With DFT-PBEsol, we obtain for In substituting for Si (next to 2 Nb, 9 Si and 3 Ta) in TaNb2Si6 (C222) (1 in 24) a density of electronic states g(E) within roughly 0.4 eV on either side of the Fermi level of 0.319 states/eV per atom.

With DFT-PBEsol, we obtain for Y3GaSe4S2 (P1) a cell volume per atom of 24.1 Å3/atom.